Calculated properties

gallium nitride, N-vacancy-assisted migration of N-site P, singly positive / DFT-HSE06 / migration barrier (in all three dimensions): 4.54 eV / top of the highest hop in which the guest moves: 3.78 eV
BaC2O2N2 (R-3c) / DFT-r2SCAN / nearest neighbours (C–O): 1.29 Å / nearest neighbours (C–N): 1.35 Å / nearest neighbours (Ba–O): 2.68 Å